Simulation summary

Crystal  Case  Functional  Remark  Result
As-doped PdGe(001)/Ge(111) interface (As on Ge site)  sheet concentration of 1.2×10¹⁴ atoms/cm²  r2SCAN  the Fermi level reaches a band edge; an idealized interface; this method failed its lab check  electron barrier change due to interface doping, ΦBn(doped) − ΦBn(clean) 0.09 eV
Nb₂Se₃/AlGaN₂(0001̄) Schottky contact  -  r2SCAN  -  interfacial energy per unit area (γ_int) 1.55 J/m²
orthorhombic bismuth indate (100) on top of monoclinic tricalcium tungstate (010)  -  r2SCAN+rVV10  -  ideal work of separation 2.24 J/m²; shortest interfacial contact distance 2.07 Å; dipole potential step across the interface 0.49 eV
crystalline HfZrN2 on amorphous Al2O3  -  r2SCAN  a learned potential made the glass  metal work function after separation from the dielectric 4.035 eV; work of separation W_sep without relaxation 1.278 J/m²
In0.375Ga0.625P/In0.75Al0.25P on GaAs(001)  -  HSE06 + SOC  -  band offset CBM(In₀.₇₅Al₀.₂₅P) − CBM(In₀.₃₇₅Ga₀.₆₂₅P) -0.020 eV; band offset VBM(In₀.₃₇₅Ga₀.₆₂₅P) − VBM(In₀.₇₅Al₀.₂₅P) 0.071 eV; calculated bandgap of In₀.₃₇₅Ga₀.₆₂₅P 1.951 eV; calculated bandgap of In₀.₇₅Al₀.₂₅P 2.002 eV
1L bismuth selenide/yttrium(0001) interface  -  r2SCAN+rVV10 with HSE06 band edges  the sheet didn't stay whole; this method failed a lab check: a barrier's change between two contacts, against spectra  hole injection barrier 1.645 eV
GaAs/In0.3125Al0.3125Ga0.375As on GaAs(001)  -  HSE06 + SOC  -  band offset CBM(In₀.₃₁₂₅Al₀.₃₁₂₅Ga₀.₃₇₅As) − CBM(GaAs) 0.022 eV; band offset VBM(GaAs) − VBM(In₀.₃₁₂₅Al₀.₃₁₂₅Ga₀.₃₇₅As) 0.047 eV; calculated bandgap of GaAs 1.304 eV; calculated bandgap of In₀.₃₁₂₅Al₀.₃₁₂₅Ga₀.₃₇₅As 1.373 eV
cubic calcium fluoride (110)/monoclinic SrBi₂O₄(100) heterojunction  -  r2SCAN+rVV10 with HSE06 band edges  -  band offset VBM(CaF₂) − VBM(SrBi₂O₄) -3.14 eV; band offset CBM(CaF₂) − CBM(SrBi₂O₄) 2.82 eV